Within MACE-MPA-0 (machine-learned potential), Ca3Ir2O6 in R-3c (remark: without LO-TO splitting) is found to have a highest optical phonon frequency at Γ of 526 cm-1. Within SevenNet-0 (machine-learned potential), Sr2ZrNbO6 in C2/m is found to have an average volume per atom of 14.0 Å^3/atom.